Calculated properties

## TaNbN2 [P-6m2]
PBEsol results
density of states within about 0.2 eV of the Fermi energy: 0.190 states/eV per atom
mean Fermi velocity ⟨vF⟩: 4.609 10⁵ m/s
VRH shear modulus G: 221.2 GPa
Young's modulus (Voigt–Reuss–Hill average): 548.9 GPa
C11: 650.5 GPa
C12: 228.9 GPa